With DFT (r2SCAN), we obtain for Zr2MoCN (C2) a mean distance from the Mo site to its 4 nearest neighbours of 2.170 Å.